Computed values

GaAuTi$_2$ in Cmcm, No. 63
functional: r²SCAN
atomic volume: 16.3 Å³ per atom

YFe3Ir2 in P6/mmm
functional: r²SCAN
shear modulus G: 57 GPa
Young's modulus (Y): 153 GPa

Mn$_2$SiSe$_4$ olivine
functional: r²SCAN+rVV10
formation energy per atom: -0.75 eV atom⁻¹

BiPb$_9$Pd$_{10}$CoZr$_{10}$ in Pmm2, No. 25
functional: r²SCAN
shear modulus G: 48 GPa
Young's modulus (Y): 126 GPa